DFT results

## 4H-SiC (P6₃mc), Ta_C center, 4H, C(k) site, q = +2, 1 unpaired electron, off-center Ta, phonon-carrier scattering neglected, defect concentration 1×10²⁰ cm⁻³, T = 300 K, RTA
HSE06 (partly with r2SCAN force constants) + T-matrix and Boltzmann transport results
remark: the same calculation in r2SCAN missed its lab check on dopants that give free carriers; the defect's scattering is probably a little low; leaves out scattering by the defect's spin or reorientation; from a small supercell, whose images affect the defect strongly
frequency below which phonons contribute 50% of κ_L: 2.1 THz
MFP below which phonons contribute 50% of the lattice thermal conductivity: 760 nm

## bixbyite In2O3 (Ia-3), interstitial P, charge +5, no free-carrier scattering, 1e20 defects/cm³, 300 K, relaxation-time approximation
HSE06 (partly with r2SCAN force constants) + T-matrix and Boltzmann transport results
remark: the same calculation in r2SCAN missed its lab check on dopants that give free carriers; the defect's scattering is probably a little low; rough, as an atom is too loosely held to be harmonic
frequency below which phonons contribute 50% of κ_L: 1.2 THz
MFP below which phonons contribute 50% of the lattice thermal conductivity: 28 nm

## ZnSe, Sn_Se center, charge q = 0, 2S = 2, n_def = 1×10²⁰ cm⁻³, T = 300 K, BTE-RTA
r2SCAN + T-matrix and Boltzmann transport results
remark: this method missed its lab check; leaves out scattering by the defect's spin or reorientation; rough, as its electronic state depends on the k-points; rough, as a distortion around the defect is nearly unstable
frequency below which phonons contribute 50% of κ_L: 2.1 THz
MFP below which phonons contribute 50% of the lattice thermal conductivity: 45 nm

## GaAs, Au_Ga center, charge q = 0, 2S = 2, n_def = 1×10²⁰ cm⁻³, T = 300 K, BTE-RTA
r2SCAN + T-matrix and Boltzmann transport results
remark: this method missed its lab check; leaves out scattering by the defect's spin or reorientation; rough, as its electronic state depends on the k-points; sensitive to a small gap between the defect's levels
frequency below which phonons contribute 50% of κ_L: 2.4 THz
MFP below which phonons contribute 50% of the lattice thermal conductivity: 74 nm

## α-Al₂O₃ (R-3c), Cuᵢ center, charge state +2, 1 unpaired electron, free-carrier scattering neglected, defect concentration 1 × 10²⁰ cm⁻³, T = 300 K, RTA
PBEsol (partly with r2SCAN force constants) + T-matrix and Boltzmann transport results
remark: the same calculation in r2SCAN missed its lab check on dopants that give free carriers; the defect's scattering is probably a little low; leaves out scattering by the defect's spin or reorientation; sensitive to a small gap between the defect's levels
frequency below which phonons contribute 50% of κ_L: 3.8 THz
MFP below which phonons contribute 50% of the lattice thermal conductivity: 45 nm

## BN (F-43m), interstitial Zn, neutral, 1e20 defects/cm³, 300 K, relaxation-time approximation
PBEsol (partly with r2SCAN force constants) + T-matrix and Boltzmann transport results
remark: the same calculation in r2SCAN missed its lab check; from a small supercell, whose images affect the defect strongly
frequency below which phonons contribute 50% of κ_L: 11 THz
MFP below which phonons contribute 50% of the lattice thermal conductivity: 59 nm

## AlAs, Ni_Al center, charge q = 0, 2S = 3, n_def = 1×10²⁰ cm⁻³, T = 300 K, BTE-RTA
PBEsol (partly with r2SCAN force constants) + T-matrix and Boltzmann transport results
remark: the same calculation in r2SCAN missed its lab check; leaves out scattering by the defect's spin or reorientation
frequency below which phonons contribute 50% of κ_L: 1.7 THz
MFP below which phonons contribute 50% of the lattice thermal conductivity: 370 nm

## cubic diamond (C), Mgᵢ center, charge state -2, free-carrier scattering neglected, defect concentration 1 × 10²⁰ cm⁻³, T = 300 K, RTA
HSE06 (partly with r2SCAN force constants) + T-matrix and Boltzmann transport results
remark: the same calculation in r2SCAN missed its lab check on dopants that give free carriers; from a small supercell, whose images affect the defect strongly
frequency below which phonons contribute 50% of κ_L: 3.5 THz
MFP below which phonons contribute 50% of the lattice thermal conductivity: 3100 nm

## β-Si₃N₄, Rh_Si center, charge state +1, free-carrier scattering neglected, defect concentration 1 × 10²⁰ cm⁻³, T = 300 K, RTA
r2SCAN + T-matrix and Boltzmann transport results
remark: this method missed its lab check on dopants that give free carriers; the defect's scattering is probably a little low; may not be converged in the phonon mesh; this method makes the pure crystal's conductivity far too high
frequency below which phonons contribute 50% of κ_L: 2.7 THz
MFP below which phonons contribute 50% of the lattice thermal conductivity: 170 nm

## MgO (Fm-3m), Pb on Mg's site, charge +2, no free-carrier scattering, 1e20 defects/cm³, 300 K, relaxation-time approximation
r2SCAN + T-matrix and Boltzmann transport results
remark: this method missed its lab check on dopants that give free carriers; the defect's scattering is probably a little low
frequency below which phonons contribute 50% of κ_L: 6.9 THz
MFP below which phonons contribute 50% of the lattice thermal conductivity: 19 nm

## wurtzite InN (P63mc), Hf on In's site, charge +1, no free-carrier scattering, 1e20 defects/cm³, 300 K, relaxation-time approximation
HSE06 (partly with r2SCAN force constants) + T-matrix and Boltzmann transport results
remark: the same calculation in r2SCAN missed its lab check on dopants that give free carriers; the defect's scattering is probably a little low
frequency below which phonons contribute 50% of κ_L: 2.4 THz
MFP below which phonons contribute 50% of the lattice thermal conductivity: 210 nm

## Ge, Sr_Ge center, BTE-RTA, T = 300 K, n_def = 1 × 10^20 cm^-3, charge q = -2, Sr relaxed into a vacancy–Sr_i-like complex, phonon–electron scattering omitted
HSE06 (partly with r2SCAN force constants) + T-matrix and Boltzmann transport results
remark: the same calculation in r2SCAN missed its lab check on dopants that give free carriers; from a small supercell, whose images affect the defect strongly; rough, as an atom is too loosely held to be harmonic
frequency below which phonons contribute 50% of κ_L: 1.3 THz
MFP below which phonons contribute 50% of the lattice thermal conductivity: 92 nm

## GaN, Feᵢ center, charge state +1, 3 unpaired electrons, free-carrier scattering neglected, defect concentration 1 × 10²⁰ cm⁻³, T = 300 K, RTA
r2SCAN + T-matrix and Boltzmann transport results
remark: this method missed its lab check on dopants that give free carriers; the defect's scattering is probably a little low; leaves out scattering by the defect's spin or reorientation
frequency below which phonons contribute 50% of κ_L: 2.0 THz
MFP below which phonons contribute 50% of the lattice thermal conductivity: 770 nm

## InP, Cᵢ center, charge state +2, free-carrier scattering neglected, defect concentration 1 × 10²⁰ cm⁻³, T = 300 K, RTA
PBEsol (partly with r2SCAN force constants) + T-matrix and Boltzmann transport results
remark: the same calculation in r2SCAN missed its lab check on dopants that give free carriers; the defect's scattering is probably a little low; from a small supercell, whose images affect the defect strongly
frequency below which phonons contribute 50% of κ_L: 0.76 THz
MFP below which phonons contribute 50% of the lattice thermal conductivity: 200 nm

## monoclinic ZrO₂ (P2₁/c), H_O center, single-mode relaxation-time approximation at 300 K, 1×10²⁰ defects per cm³ of charge -1 on 3-coordinated O sites, excluding scattering by free carriers
PBEsol (partly with r2SCAN force constants) + T-matrix and Boltzmann transport results
remark: the same calculation in r2SCAN missed its lab check on dopants that give free carriers; the defect's scattering is probably a little low; the change in the bonds probably reaches beyond the atoms calculated; the host's anharmonic force constants fit less well than usual; rough, as an atom is too loosely held to be harmonic; sensitive to a small gap between the defect's levels
frequency below which phonons contribute 50% of κ_L: 2.6 THz
MFP below which phonons contribute 50% of the lattice thermal conductivity: 24 nm